DFT results

compound & space group & case & lab value & theory & remark & net spin moment [μB per atom] \\
\hline
monoclinic Fe₇Pd₃ & C2/m & - & - & PBEsol & - & 1.97 \\
orthorhombic Ce₃Ge₂Pt₄Si₂ & Immm & at 4.5 gigapascals & - & PBEsol & - & 0.02 \\
FeCu2 & Fmmm & -0.75% biaxial strain in the (001) plane & - & r2SCAN & not the ground state & 0.00 \\
tetragonal CoCu₃In₄ & P4/mmm & - & - & N12 & - & 0.09 \\
tetragonal CoFe₆Ni₇ & P4/mmm & - & - & BEEF-vdW & - & 1.53 \\
Mn2AlB2 MAB phase & Cmmm & spins parallel & - & OFR2 & - & 0.13 \\
orthorhombic CoLaO₃ & Imma & - & CoLaO3 (phase not stated): saturation moment per atom = 0.14 μB (film, 10 K, epitaxially strained on LSAT(111)) & r²SCAN-L & - & 0.00 \\
tetragonal MnPd₃Zn₄ & P4/mmm & under biaxial strain of +2% in the (001) plane & - & LDA & - & 0.37 \\
trigonal Fe₂Ga₂Se₅ & P3̄m1 & at the lattice parameters of Fe₂Ga₂S₅ & - & r²SCAN+rVV10 & - & 0.82 \\
tetragonal Br₅ClCrCs₂ & I4mm & - & - & LAK & - & 0.22 \\
cubic F₃Mo & Pm3̄m & - & - & HSE06 & - & 0.75 \\
Ca2MnS3 & C2/m & - & - & vdW-DF & - & 0.00 \\
triclinic Cl₁₂NiTa₂ & P1̄ & -3.6% axial strain in the [100] direction & - & LDA+U & - & 0.13 \\
orthorhombic LuOPV & Pmma & under biaxial strain of +1% in the (100) plane & - & PBEsol & - & 0.00 \\
orthorhombic Mn₃Ni₅ & Cmmm & - & - & r2SCAN & - & 1.79 \\
1T-Se₂V & P3̄m1 & at 1.5 gigapascals & - & AM05+SOC & - & 0.20 \\
orthorhombic Al₂CrIrO₈ & Cmmm & at the lattice parameters of Sc₂IrCrO₈ & - & r2SCAN & - & 0.25 \\
tetragonal CoPd₄Zn & P4/mmm & at 3 gigapascals & - & v2-sregTM & - & 0.43 \\
orthorhombic B₂Ni₅ & Cmmm & FM state & - & SCAN & - & 0.25 \\
monoclinic Ce₂GeIr & P2₁/m & - & - & r2SCAN & - & 0.27 \\
VAu3 & Pm-3m & - & - & HSE06 & - & 0.82 \\
tetragonal CoSi₂TaV & I4̄m2 & - & - & PBEsol & - & 0.53 \\
tetragonal EuO₆SrTi₂ & I4̄2m & at 4 gigapascals & - & HSE12s & - & 0.70 \\
trigonal BaCoO₆Ta & P312 & parallel spins & - & N12 & - & 0.22 \\